Calculations on B3AlIn2N6 (P31m) with DFT-LDA yield a hole effective mass (harmonic mean over directions) of 0.688 m₀.
With r2SCAN meta-GGA, we obtain for ZrCrN2 (P4/mmm) (+1.5% biaxial strain in the (001) plane) a DOS near EF (about ±0.2 eV) of 0.355 states/eV per atom, an average band velocity magnitude at EF of 5.475 10⁵ m/s, a spin polarisation near the Fermi level of 47.87 %, a maximum local spin moment of 3.186 Bohr magnetons, a strain energy per atom of 6.965 meV/atom and an average in-plane stress (tensile positive) of 6.678 GPa.
Calculations on ordered Sc0.375Al0.625N (Pm) with DFT (PBEsol) yield a calculated band-gap energy of 3.2 eV.
With DFT (PBEsol), we obtain for SnAlCe (I41md) ((001) biaxial strain, ε = -1.6%) a strain along the (001) plane normal of 1.328 %.